First-principles data

- MoHCp2 adsorbed on Mo(110): rev-vdW-DF2 shortest bond between an Mo atom of the adsorbate and an Mo atom of the surface 2.60 Å, shortest C–Mo bond length between adsorbate and surface 2.17 Å, shortest H–Mo bond length between adsorbate and surface 1.89 Å, length of the longest Mo-C bond within the adsorbed species 2.44 Å, r_max(C–C), adsorbate-internal bonds 1.49 Å, length of the longest Mo-H bond within the adsorbed species 2.12 Å
- Mo(NH)Cl₂ on β-Mo₂N(001) with both Mo and N atoms in the terminating layer: rev-vdW-DF2 shortest bond between an Mo atom of the adsorbate and an Mo atom of the surface 2.66 Å, shortest Cl–Mo bond length between adsorbate and surface 2.48 Å, shortest N–Mo bond length between adsorbate and surface 2.03 Å, length of the longest Mo-Cl bond within the adsorbed species 2.69 Å, Mo–N bond length in the adsorbate 1.86 Å, N–H bond length in the adsorbate 1.02 Å